DFT results

When the gas-phase reaction GaH3(SMe2) → GaH3 + Me2S is calculated with PBE0-D3(BJ), the Ga-S bond distance to the departing ligand in the reactant complex is 2.481 Å, the total Mayer-Wiberg bond order to the leaving ligand is 0.53, the relaxed force constant of the bond that breaks is 63 N/m, the Σq_Bader over the atoms of the leaving ligand, reactant state is 0.13 e and the electronic dissociation energy to unrelaxed fragments is 98 kJ/mol.